First-principles data

* MgCoSi (space group P4/nmm, #129): r2SCAN (remark: metallic, and in good metals electrons carry most of the heat) bulk over shear modulus 1.70, longitudinal sound speed 6.86 km/s, transverse sound speed 3.94 km/s, mean sound speed 4.37 km/s, Debye temperature 535 K, minimum lattice thermal conductivity 1.4 W/(m K)
* Rb2K3RuO6 (space group C2/m): r2SCAN electron mass (at 4° from a) 3.5 m_e, electron mass (at 4° from the normal to the ab plane) 14 m_e, electron mass (along b) 18 m_e
* LiAlP2S6 (space group C2/c, #15): r²SCAN+rVV10 elastic constant (C46) -2.1 GPa
* Y3Te4 (space group I4/mmm, #139): r²SCAN+rVV10 electrons per atom (filled shells, Y 4d) 2.0, electrons per atom (filled shells, Te 5s) 1.7, band centre from the Fermi level (filled shells, Te 5s) -11.97 eV, electrons per atom (filled shells, Te 5p) 4.6, band centre from the Fermi level (filled shells, Te 5p) -3.58 eV
* CaCuP4O12 (space group C2/c): r²SCAN+U quadrupole coupling size (Cu) 147 MHz, highest NQR line (Cu) 74.5 MHz
* RbBeCmF6 (space group P21/m, #11): r2SCAN energy of formation -3.8 eV per atom
* Pd8Ga (space group I4/mmm): r2SCAN mean Bader charge (Pd) -0.09 e, mean Bader charge (Ga) 0.75 e
* Cu2In2Te3S (space group C2, #5): r²SCAN+rVV10 electron density of states mass 0.072 m_e, effective density of conduction states at 300 K 4.8e+17 per cm³, distance to the next conduction band 1.02 eV, hole mass 0.65 m_e, hole density of states mass 1.3 m_e, effective density of valence states at 300 K 3.6e+19 per cm³
* LaScAs (space group P4/nmm, #129): r²SCAN+rVV10 interband ε2 (0.5 eV) 25, interband ε2 (0.75 eV) 29, interband ε2 (1 eV) 21, interband ε2 (1.25 eV) 15, interband ε2 (1.5 eV) 13, interband ε2 (2 eV) 11
* Ba2CdS2I2 (space group I4/mmm, #139): r²SCAN+rVV10 hole mass (in the ab plane) 0.24 m_e
* AgOsCl2F6 (space group Cmmm, #65): r²SCAN+rVV10 other spins edge below the valence band top 0.24 eV, other spins edge above the conduction band bottom 0.92 eV
* Ba3Y2WO9 (space group Immm, #71): r2SCAN mean Bader basin volume (Ba) 23.7 Å³, mean Bader basin volume (Y) 11.8 Å³, mean Bader basin volume (W) 8.6 Å³, mean Bader basin volume (O) 14.4 Å³
* Ti3V3Ir2 (space group Pmm2, #25): r2SCAN states at the Fermi level per eV per atom of its element (Ti 3d) 0.65, states at the Fermi level per eV per atom of its element (V 3d) 0.80, states at the Fermi level per eV per atom of its element (Ir 5d) 0.25
* KCdAsO4 (space group R-3, #148): r2SCAN energy of formation -1.6 eV per atom
* Au2SnTe3 (space group Imm2, #44): r²SCAN+rVV10 mean Bader charge (Au) -0.27 e, mean Bader charge (Sn) 0.72 e, mean Bader charge (Te) -0.06 e
* SrEu2(AsO4)2 (space group R-3m, #166): HSE06 calculated least direct gap 2.43 eV
* Sc4FeGa3 (space group P4/mmm, #123): r2SCAN nearest neighbours (Sc–Fe) 2.77 Å, nearest neighbours (Sc–Ga) 2.88 Å
* La2MnGe3 (space group Pmm2): r2SCAN nearest neighbours (Mn–Ge) 2.47 Å, nearest neighbours (Ge–Ge) 2.51 Å, nearest neighbours (La–Ge) 3.27 Å
* CaMgMnF6 (space group P-31c): r²SCAN+U electrons per atom (filled shells, Mn 3d) 5.1, band centre from the valence band top (filled shells, Mn 3d) -1.36 eV, electrons per atom (filled shells, F 2p) 5.8, band centre from the valence band top (filled shells, F 2p) -3.71 eV
* Mg4Zn3Sn (space group P4/mmm, #123): r2SCAN reflectance (450 nm) 79 %, reflectance (550 nm) 75 %, reflectance (633 nm) 77 %, reflectance (650 nm) 78 %
* Y2ScZrAs4 (space group P2/m, #10): r2SCAN electrons per atom (filled shells, Y 4d) 2.0, electrons per atom (filled shells, Sc 3d) 1.8, band centre from the Fermi level (filled shells, Sc 3d) -2.88 eV, electrons per atom (filled shells, Zr 4d) 2.9, electrons per atom (filled shells, As 4s) 1.5, band centre from the Fermi level (filled shells, As 4s) -11.23 eV
* Co3Pt2Ga8 (space group Cmmm, #65): r2SCAN net spin moment (with spin-orbit coupling) 0.06 μB per formula unit
* HgHF3 (space group P21/c, #14): HSE06 calculated band gap 3.5 eV
* HgCd5O6 (space group C2/m, #12): r2SCAN states at the Fermi level per eV per atom of its element (Hg 5d) 0.045, states at the Fermi level per eV per atom of its element (Cd 4d) 0.009, states at the Fermi level per eV per atom of its element (O 2p) 0.075